Simulation summary

r2SCAN+rVV10 run on Li4Eu3Sb4 (space group Immm) finished: bulk modulus B0 = 41 GPa
r2SCAN+U run on Ba2MnNbO6 (space group No. 15) finished: mean atomic volume = 13.4 Å³ per atom
r²SCAN run on Fe2Se3 (space group No. 12) finished: maximum on-site magnetic moment = 3.09 μB, magnetization = 0.00 T, min(E_non-FM) − EFM = -354.9 meV per magnetic atom
r2SCAN+D4 run on (SBrF2)(BF4) (space group P1) finished: computed minimum direct band gap = 4.79 eV
r2SCAN+rVV10 run on PbEu2I6 (space group No. 166) finished: mean atomic volume = 43.1 Å³ per atom
r2SCAN+rVV10 run on Cs2WMn2As4 (space group No. 134) finished: net magnetization = 0.00 μB/atom
G₀W₀@r2SCAN, before the exciton run on Mg3Br4Cl2 (space group C2/m) finished: computed Eg (G0W0, no excitonic correction) = 7.53 eV
r²SCAN run on Ba2GdCu3O6 (space group No. 123) finished: spin polarisation of the current along its most favourable direction = 0.0 %, maximum altermagnetic splitting ΔE_max = 0.00 eV, average AM spin splitting = 0.000 eV